Simulation summary

We ran r2SCAN+rVV10 on the etch step (*Si)(*SiH)SiCl2 + HCl(g) → (*Si)SiCl3 + *SiH2 (HCl breaking the Si-Si chain bond; once the site has reacted with 1 HCl) on hydrogen-terminated silicon (110) with one Si-H bond per top-layer atom (A_cell = 1.25 nm²) and found that its zero-point energy correction to the barrier relative to the adsorbed reactant is -0.04 eV, its zero-point energy correction to the TS energy with respect to the isolated reactants is -0.02 eV, its zero-point contribution to the adsorption energy of the reactant is 0.03 eV and its zero-point energy correction to the reaction energy relative to the separated reactants is 0.08 eV. We ran r2SCAN+rVV10 on the reaction O-H* + (O)2Si(SiCl3)Cl* → (O)3Si(SiCl3)* + HCl (later ligand exchange; following O-H* + Si2Cl6 → O-Si(SiCl3)Cl2* + HCl and then O-H* + O-Si(SiCl3)Cl2* → (O)2Si(SiCl3)Cl* + HCl; the grafted Si is bonded to two O of the surface; SiCl3 = trichlorosilyl) on amorphous SiO2 with 4.1 OH per nm² (1.45 nm² cell) (remark: one patch of a glass that a learned potential made) and found that its change in activation barrier due to zero-point energy is -0.08 eV. When the reaction N-Zr(C5H5)(NMe2)2* + NH3 → N-Zr(C5H5)(NH2)(NMe2)* + HNMe2 (co-reactant's ligand exchange; following N-H* + ZrCp(NMe2)3 → N-Zr(C5H5)(NMe2)2* + HNMe2; the grafted Zr is bonded to one NH of the surface) on (0001) surface of β-Si₃N₄ covered by 6.0 NH₂ and 6.0 NH per nm² (in-plane supercell area 1.50 nm²) is calculated with r2SCAN+rVV10, the ZPE correction to the activation barrier, relative to the adsorbed state is -0.15 eV, the ZPE correction to the transition state energy, referenced to the separated reactants is -0.02 eV, the ZPE contribution to the adsorption energy of the precursor state before reaction is 0.13 eV and the zero-point energy correction to the reaction energy from the separated reactants to the separated products is 0.02 eV. When the reaction SiH4(g) → SiH3* + H* (dissociative adsorption) at the two atoms of one dimer (bare Ge and bare Ge) on clean Si0.5Ge0.5(001)-2×1, strained to the lattice of Si (−2.0%) (2.36 nm² cell) is calculated with r2SCAN+rVV10 (remark: one random arrangement of the alloy), the ZPE correction to the activation barrier, relative to the adsorbed state is -0.03 eV, the ZPE correction to the transition state energy, referenced to the separated reactants is 0.00 eV, the ZPE contribution to the adsorption energy of the precursor state before reaction is 0.03 eV and the ZPE correction to the reaction energy, separated reactants → product is 0.04 eV. We ran r2SCAN+rVV10 on the etch step CH3F(g) → CH3 (on 1 Si) + F (on 1 Si) (CH3F breaking its C-F bond) on bare 4H-SiC(11-20) (1.07 nm² slab cell) and found that its ZPE correction to the activation energy from the adsorbed state is -0.12 eV, its ZPE correction to the transition-state energy (vs. separated reactants) is -0.07 eV and its zero-point energy contribution to the adsorption energy prior to reaction is 0.06 eV. We ran r2SCAN+rVV10 on the reaction NMe2* → MeN=CH2* + H* (ligand's decomposition on a metal; following HNMe2 → NMe2* + H) on Mo(110) clean surface (in-plane supercell area 1.12 nm²) and found that its change in activation barrier due to zero-point energy is -0.15 eV and its ΔZPE of reaction is -0.15 eV. When the reaction H(g) + Cl* → HCl(g) (abstraction by a radical) at a surface Ge atom on Cl-covered Ge(111) (1.25 nm² cell) is calculated with r2SCAN+rVV10, the ZPE correction to the activation barrier, relative to the adsorbed state is 0.00 eV, the ZPE correction to the transition state energy, referenced to the separated reactants is 0.01 eV, the ZPE contribution to the adsorption energy of the precursor state before reaction is 0.01 eV and the zero-point energy correction to the reaction energy from the separated reactants to the separated products is 0.15 eV. We ran r2SCAN+rVV10 on the reaction SiMe3Cl → SiMe3* + Cl* (dissociative adsorption) on bare TiN(100) (1.16 nm² cell) (remark: its electronic state is in doubt) and found that its ZPE correction to the activation barrier, relative to the adsorbed state is -0.04 eV, its ZPE correction to the transition state energy, referenced to the separated reactants is -0.04 eV and its ZPE contribution to the adsorption energy of the precursor state before reaction is 0.00 eV. When the ligand transfer O* + SiF4 → O-SiF3* + F*, which hands F to a top Al atom (originally bonded to 3 O) on Al₂O₃(0001) (α phase, bare surface) (1.37 nm² slab cell) is calculated with r2SCAN+rVV10 (remark: the saddle may be that of another motion), the ZPE correction to the activation energy from the adsorbed state is -0.01 eV and the ZPE correction to the transition-state energy (vs. separated reactants) is 0.02 eV. We ran r2SCAN+rVV10 on the etch step CH3Cl(g) → CH3 (on 1 O) + Cl (on 1 Ti) (CH3Cl breaking its C-Cl bond) on clean anatase TiO₂(001) (1.28 nm² slab cell) and found that its ZPE correction to the activation energy from the adsorbed state is -0.02 eV, its ZPE correction to the transition-state energy (vs. separated reactants) is 0.02 eV, its zero-point energy contribution to the adsorption energy prior to reaction is 0.04 eV and its ZPE correction to the reaction energy (separated reactants → product) is 0.04 eV. We ran r2SCAN+rVV10 on the ligand transfer O* + COCl2 → O-COCl* + Cl*, which hands Cl to a top Hf atom (originally bonded to 5 O) on bare a-HfO₂ slab (1.19 nm² slab cell) (remark: one patch of a glass that a learned potential made) and found that its ZPE correction to the activation energy from the adsorbed state is -0.04 eV, its ZPE correction to the transition-state energy (vs. separated reactants) is 0.00 eV, its zero-point energy contribution to the adsorption energy prior to reaction is 0.04 eV and its ZPE correction to the reaction energy (separated reactants → product) is 0.06 eV.